DFT results

## Be2Zn2Te3Se (space group C2)
PBEsol results
electron band mass: 0.27 m₀

## tetragonal RbLi2BN2 (space group I4/mmm, tetragonal)
HSEsol results
calculated band gap: 4.4 eV